DFT results

compound & symmetry & method & mass density [g cm⁻³] & decomposition energy (negative if stable) [meV per atom] & cohesive energy Ec [eV atom⁻¹] & electronic DOS g(EF) [per eV per atom] \\
\hline
rhombohedral KSc2HfTaN5 & R3m & r2SCAN+rVV10 & 7.52 & 56 & 6.58 & 0.16 \\